DFT results

With DFT (r2SCAN), we obtain for Cu2AuSi [Pmm2] a mean atomic volume of 14 Å³ per atom. Calculations on orthorhombic Y3NiZn2 [Pnma, no. 62] with DFT (r2SCAN) yield a mean atomic volume of 22 Å³ per atom. With r2SCAN+rVV10, we obtain for CsBiCuCl5 [C2/c] a mean atomic volume of 31 Å³ per atom. Calculations on orthorhombic SrCa2Rh6P6 [Immm, no. 71] with DFT (r2SCAN) yield a mean atomic volume of 17 Å³ per atom. Calculations on CsCeMo2O8 [P-3m1] with r2SCAN+U yield a mean atomic volume of 23 Å³ per atom. Calculations on LaIrCuGa5 [Imm2] with DFT (r2SCAN) yield a mean atomic volume of 18 Å³ per atom. With DFT (r2SCAN), we obtain for monoclinic FrMn5Se8 [C2/m, no. 12] a mean atomic volume of 23 Å³ per atom. With DFT (r2SCAN), we obtain for monoclinic BaSc2Ge3O10 [P21/m, no. 11] a mean atomic volume of 13 Å³ per atom. With DFT (r2SCAN), we obtain for orthorhombic V3AuN [Cmmm, no. 65] a mean atomic volume of 13 Å³ per atom. Calculations on orthorhombic Ti3PdN [Imma, no. 74] with DFT (r2SCAN) yield a mean atomic volume of 14 Å³ per atom. With DFT (r2SCAN), we obtain for monoclinic Mg6AgIn2 [C2/m, no. 12] a mean atomic volume of 21 Å³ per atom. With r2SCAN+rVV10, we obtain for Ag2ReCl7 [C2/c] a mean atomic volume of 26 Å³ per atom. Calculations on tetragonal NbV2Al [P4/mmm, no. 123] with DFT (r2SCAN) yield a mean atomic volume of 16 Å³ per atom. With DFT (r2SCAN), we obtain for trigonal ordered Zr0.5Ti1.5S3 [P-31c, no. 163] a mean atomic volume of 19 Å³ per atom. With DFT (r2SCAN), we obtain for monoclinic BaY2Ge3O10 [P21/m, no. 11] a mean atomic volume of 15 Å³ per atom. With DFT (r2SCAN), we obtain for orthorhombic BaVN3 [Cmcm, no. 63] a mean atomic volume of 16 Å³ per atom. With r2SCAN+rVV10, we obtain for monoclinic TlIrCl6 [C2, no. 5] a mean atomic volume of 25 Å³ per atom. Calculations on BiTaW2O10 [Amm2] with DFT (r2SCAN) yield a mean atomic volume of 14 Å³ per atom. With DFT (r2SCAN), we obtain for orthorhombic ordered Ba0.5Sr0.5Au2 [Immm, no. 71] a mean atomic volume of 27 Å³ per atom. With DFT (r2SCAN), we obtain for rhombohedral CaSc2Pd4Ga [R-3m, no. 166] a mean atomic volume of 18 Å³ per atom. With DFT (r2SCAN), we obtain for tetragonal Ti2MnNiRh2Al2 [P-4m2, no. 115] a mean atomic volume of 13 Å³ per atom. Calculations on tetragonal K2SrI2Cl2 [I4/mmm, no. 139] with r2SCAN+rVV10 yield a mean atomic volume of 40 Å³ per atom. With DFT (r2SCAN), we obtain for tetragonal W3Mo4 [I4/mmm, no. 139] a mean atomic volume of 16 Å³ per atom. Calculations on Y2Ni3Sn5 [Cmc21] with DFT (r2SCAN) yield a mean atomic volume of 20 Å³ per atom. With DFT (r2SCAN), we obtain for tetragonal Ti5Mo4In [P4/mmm, no. 123] a mean atomic volume of 16 Å³ per atom. Calculations on orthorhombic NaBH4 [Pnma, no. 62] with DFT (r2SCAN) yield a mean atomic volume of 9 Å³ per atom. Calculations on Rb2Hg2CrBr4 [I4/mmm] with r2SCAN+rVV10 yield a mean atomic volume of 31 Å³ per atom. With DFT (r2SCAN), we obtain for tetragonal CaLa2SnC [P4/mmm, no. 123] a mean atomic volume of 27 Å³ per atom. Calculations on monoclinic La8CoGa2 [C2/m, no. 12] with DFT (r2SCAN) yield a mean atomic volume of 30 Å³ per atom. Calculations on BaNi2Bi2 [C2/m] with DFT (r2SCAN) yield a mean atomic volume of 25 Å³ per atom. With r2SCAN+rVV10, we obtain for monoclinic Tl2LaInCl6 [P21/c, no. 14] a mean atomic volume of 32 Å³ per atom. Calculations on monoclinic MnCo4Ni8 [C2/m, no. 12] with DFT (r2SCAN) yield a mean atomic volume of 11 Å³ per atom.